DFT results

* tetragonal Sr-Cd compound SrCd4 [I4/mmm, No. 139]: WC average volume per atom 25.8 Å³ per atom